First-principles data

MoS$_4$V (space group P$\bar{6}$m2, hexagonal), neutral vacant S site (next to 3 V), 24 atoms per supercell / DFT (LDA) / N(E) within ~0.4 eV of E$_F$ 0.240 states/eV per atom
Sn2SiC (space group Pmn21) / DFT (r2SCAN) / N(E) within ~0.4 eV of E$_F$ 0.328 states/eV per atom
CNZr$_3$ (space group R$\bar{3}$, rhombohedral), Hf replacing Zr, substituted fraction x = 1/18 / DFT-PBEsol / N(E) within ~0.4 eV of E$_F$ 0.592 states/eV per atom
CGe$_2$Si$_2$ (space group R3m, rhombohedral), Ga replacing Si (site 1 of 4), 25% Ga substitution / DFT (r2SCAN) / N(E) within ~0.4 eV of E$_F$ 0.175 states/eV per atom
HfN$_2$Zr (space group P$\bar{6}$m2, hexagonal), neutral Zr on the Hf site, 36 atoms per supercell / DFT-PBE / N(E) within ~0.4 eV of E$_F$ 0.246 states/eV per atom
Ag$_3$In (space group P$\bar{6}$m2, hexagonal), Au replacing Ag (next to 9 Ag and 3 In), 16.7% Au substitution / LAK (remark: doubtful) / N(E) within ~0.4 eV of E$_F$ 0.305 states/eV per atom
Cu$_7$Ir (space group P4/mmm, tetragonal) / DFT-PBEsol / N(E) within ~0.4 eV of E$_F$ 0.509 states/eV per atom
C$_2$HfZr (space group R$\bar{3}$m, rhombohedral), F replacing C, 7.14% F substitution / DFT-PBE / N(E) within ~0.4 eV of E$_F$ 0.196 states/eV per atom
CoNiSi4 (space group R-3m) / DFT-PBE / N(E) within ~0.4 eV of E$_F$ 0.216 states/eV per atom
Li2CdPd (space group Fm-3m) / LAK / N(E) within ~0.4 eV of E$_F$ 0.250 states/eV per atom
elemental silver (Ag) / DFT (LDA) / N(E) within ~0.4 eV of E$_F$ 0.270 states/eV per atom
tantalum(IV) sulfide (TaS$_2$), Se replacing S in a sheet, substituted fraction x = 1/24 / DFT-PBEsol / N(E) within ~0.4 eV of E$_F$ 0.438 states/eV per atom
Si2CGe (space group R3m), neutral Ge vacancy (site 2 of 2), 32-atom cell / DFT (r2SCAN) (remark: doubtful: the average over energy may be far from the value at the Fermi level itself, and can even change the other way) / N(E) within ~0.4 eV of E$_F$ 0.146 states/eV per atom
Al$_3$CoRh$_2$ (space group P$\bar{3}$m1, trigonal) / DFT-PBE (remark: doubtful) / N(E) within ~0.4 eV of E$_F$ 0.357 states/eV per atom
BaPtSb3 (space group Fmm2) / DFT (r2SCAN) / N(E) within ~0.4 eV of E$_F$ 0.460 states/eV per atom
niobium(II) oxide (NbO) (space group Pm$\bar{3}$m, cubic), Se replacing O, substituted fraction x = 1/12 / DFT (r2SCAN) / N(E) within ~0.4 eV of E$_F$ 0.376 states/eV per atom
N$_6$Sc$_5$Y (space group P$\bar{3}$m1, trigonal), neutral vacant Sc site (site 3 of 3), 36 atoms per supercell / DFT (LDA) (remark: doubtful) / N(E) within ~0.4 eV of E$_F$ 0.285 states/eV per atom
α-Sr2VO4 (space group I4/mmm), neutral V interstitial, 35-atom cell / DFT (r2SCAN) / N(E) within ~0.4 eV of E$_F$ 0.212 states/eV per atom / spin polarization near the Fermi level 98.07 % / net spin magnetization integrated over the cell 10 μB / largest single-site spin moment (m$_{max}$) 1.430 μB
A15 Mo3Os (space group Pm-3n) / r2SCAN+rVV10 / N(E) within ~0.4 eV of E$_F$ 0.900 states/eV per atom
Ge3C (space group P-4m2), neutral Ge vacancy (next to 2 C and 2 Ge), 32-atom cell / GFN1-xTB (tight binding) / N(E) within ~0.4 eV of E$_F$ 0.279 states/eV per atom
HfWN2 (space group P3) / r2SCAN+rVV10 / N(E) within ~0.4 eV of E$_F$ 0.146 states/eV per atom
famatinite Cu3SbS4 (space group I-42m), As substituting for Sb, 1 in 4 / DFT-PBEsol / N(E) within ~0.4 eV of E$_F$ 0.309 states/eV per atom
C$_4$Mo$_3$W (space group Imm2, orthorhombic), Nb replacing W, substituted fraction x = 1/4 / DFT-PBEsol / N(E) within ~0.4 eV of E$_F$ 0.238 states/eV per atom
GeSiTi (space group Fdd2, orthorhombic), Zr replacing Ti, 12.5% Zr substitution / DFT (LDA) / N(E) within ~0.4 eV of E$_F$ 0.363 states/eV per atom